DFT results

Formula & Space group & Case & Theory & Distance from the Li atom to its nearest neighbour, O (charge +3) [Å] & Displacement of the Li atom from the lattice site (charge +3) [Å] & Distance from the Li atom to its nearest neighbour, O (charge +2) [Å] & Displacement of the Li atom from the lattice site (charge +2) [Å] & Distance from the Li atom to its nearest neighbour, O (charge +1) [Å] & Displacement of the Li atom from the lattice site (charge +1) [Å] \\
\hline
ZrSiO4 & I41/amd & Li on Zr's site & DD-RSH-CAM & 1.75 & 0.75 & 1.79 & 0.71 & 1.81 & 0.79 \\